Simulation summary

Within PET-OMat-S+D3(BJ) (machine-learned potential), Cu$_{2}$BaTe$_{2}$ (I4/mmm) is found to have a formation energy of -0.6 eV per atom.

Within GGA-PBEsol, AlZnCa (C2/m) is found to have a volume of 21 Å³ per atom.

NiMo (Pmma) was studied in MACE-MPA-0 (machine-learned potential), where its volume equals 13 Å³ per atom.

Within rVV10, Pt3TeS2Se3 (P3m1) is found to have a bulk modulus of 51 GPa.